Simulation summary

an O vacancy with added 2 F near the interface of amorphous SiO2 on amorphous InGaZnO4 (model 2), 3.2 Å into the amorphous InGaZnO4 from interface 1 by HSE06 (remark: one site in one model; a nearby site is lower; a lower state of another sort isn't counted; a lower structure may be missing; includes a wider rearrangement of the stack; not checked against measurements) → E_bind(2 F) referenced to free atoms, positive for binding, at EF = EV of a-InGaZnO4 5.05 eV, E_bind(2 F) referenced to free atoms, positive for binding, at EF = midgap of a-InGaZnO4 7.67 eV
oxygen vacancy with 2 incorporated fluorine atoms near the interface of amorphous HfO2 on amorphous In3GaZn2O8, 0.0 Å into the amorphous HfO2 from interface 2 by HISS (remark: one site in one model; includes a wider rearrangement of the stack; a lower structure may be missing; not checked against measurements) → E_bind(2 F) referenced to free atoms, positive for binding, q = +2 for both initial and final states 5.18 eV, E_bind(2 F) referenced to free atoms, positive for binding, at EF = EV of a-In3GaZn2O8 5.18 eV, E_bind(2 F) referenced to free atoms, positive for binding, at EF = midgap of a-In3GaZn2O8 6.36 eV, total energy gain from adding 2 free F atoms, with the Fermi level at the bottom of the conduction band of amorphous In3GaZn2O8 9.55 eV
oxygen vacancy with 2 incorporated fluorine atoms near the interface of amorphous Al2O3 on amorphous In3GaZn2O8, 0.4 Å into the amorphous Al2O3 from interface 1 by HISS (remark: one site in one model; not checked against measurements) → E_bind(2 F) referenced to free atoms, positive for binding, q = 0 for both initial and final states 11.42 eV
regular C-C bond with added 2 F near the interface of SiO2 on the polar faces of 4H-SiC (model 4), 1.1 Å into the 4H-SiC from interface 1, the Si face, (0001), of 4H-SiC against SiO2 by HISS (remark: one site in one model; the passivant doesn't stay bonded at the defect; the defect moves or rebonds away from this site; not checked against measurements) → E_bind(2 F) referenced to free atoms, positive for binding, q = -1 for both initial and final states 7.01 eV
oxygen vacancy with 2 incorporated fluorine atoms near the interface of amorphous Al2O3 on amorphous InGaZnO4, 0.4 Å into the amorphous Al2O3 from interface 2 by HSE06 (remark: one site in one model; includes a wider rearrangement of the stack; an unsure charge correction; a lower structure may be missing; not checked against measurements) → E_bind(2 F) referenced to free atoms, positive for binding, at EF = EV of a-InGaZnO4 3.98 eV, E_bind(2 F) referenced to free atoms, positive for binding, at EF = midgap of a-InGaZnO4 6.60 eV, total energy gain from adding 2 free F atoms, with the Fermi level at the bottom of the conduction band of amorphous InGaZnO4 9.22 eV
an O vacancy with added 2 F near the interface of SiO2 on the polar faces of GaN, 0.7 Å into the amorphous SiO2 from interface 1, the Ga face, (0001), of GaN against SiO2 by HISS (remark: one site in one model; not checked against measurements) → E_bind(2 F) referenced to free atoms, positive for binding, q = 0 for both initial and final states 11.09 eV, binding energy (positive if bound) relative to 2 free F atoms (Fermi level at the VBM of GaN) 6.63 eV, binding energy (positive if bound) relative to 2 free F atoms (Fermi level at mid-gap of GaN) 10.69 eV, binding energy (positive if bound) relative to 2 free F atoms (Fermi level at the CBM of GaN) 10.91 eV
oxygen vacancy with 2 incorporated fluorine atoms near the interface of amorphous Al2O3 on amorphous InGaZn4O7, 0.4 Å into the amorphous Al2O3 from interface 2 by r2SCAN (remark: one site in one model; not checked against measurements) → E_bind(2 F) referenced to free atoms, positive for binding, q = 0 for both initial and final states 11.13 eV
oxygen vacancy with 2 incorporated fluorine atoms near the interface of amorphous HfO2 on amorphous InGa3Zn2O8, 0.1 Å into the amorphous HfO2 from interface 2 by HISS (remark: one site in one model; includes a wider rearrangement of the stack; not checked against measurements) → E_bind(2 F) referenced to free atoms, positive for binding, q = +1 for both initial and final states 8.46 eV
O vacancy with added 2 F near the interface of orthorhombic Hf0.5Zr0.5O2(100) on amorphous SiO2, 0.3 Å into the orthorhombic Hf0.5Zr0.5O2 from interface 1 by r2SCAN (remark: one site in one model; not checked against measurements) → E_bind(2 F) referenced to free atoms, positive for binding, q = +1 for both initial and final states 9.14 eV, E_bind(2 F) referenced to free atoms, positive for binding, q = 0 for both initial and final states 10.99 eV, binding energy (positive if bound) relative to 2 free F atoms (Fermi level at mid-gap of orthorhombic Hf0.5Zr0.5O2) 9.37 eV, binding energy (positive if bound) relative to 2 free F atoms (Fermi level at the CBM of orthorhombic Hf0.5Zr0.5O2) 10.54 eV
regular Si-Si bond with added 2 F near the interface of SiO2 on Si(001) (model 2), 1.9 Å into the Si from interface 1 by HSE06 (remark: one site in one model; not checked against measurements) → E_bind(2 F) referenced to free atoms, positive for binding, q = +2 for both initial and final states 8.83 eV, E_bind(2 F) referenced to free atoms, positive for binding, q = 0 for both initial and final states 9.42 eV, binding energy (positive if bound) relative to 2 free F atoms (Fermi level at the VBM of Si) 9.42 eV, binding energy (positive if bound) relative to 2 free F atoms (Fermi level at mid-gap of Si) 9.42 eV, binding energy (positive if bound) relative to 2 free F atoms (Fermi level at the CBM of Si) 9.42 eV
oxygen vacancy after addition of 2 F in the near-interface region of Al2O3 (amorphous) on In2O3(001) (bixbyite), 5.2 Å into the amorphous Al2O3 from interface 1 by HSE06 (remark: one site in one model; a nearby site is lower; a lower state of another sort isn't counted; a lower structure may be missing; not checked against measurements) → binding energy (positive if bound) relative to 2 free F atoms (Fermi level at the VBM of bixbyite In2O3) 5.25 eV, binding energy (positive if bound) relative to 2 free F atoms (Fermi level at mid-gap of bixbyite In2O3) 7.85 eV
oxygen vacancy with 2 incorporated fluorine atoms near the interface of amorphous HfO2 on amorphous In2O3, 2.0 Å into the amorphous HfO2 from interface 1 by HSE06 (remark: one site in one model; a lower structure may be missing; not checked against measurements) → E_bind(2 F) referenced to free atoms, positive for binding, at EF = EV of a-In2O3 5.14 eV, E_bind(2 F) referenced to free atoms, positive for binding, at EF = midgap of a-In2O3 6.30 eV, total energy gain from adding 2 free F atoms, with the Fermi level at the bottom of the conduction band of amorphous In2O3 8.33 eV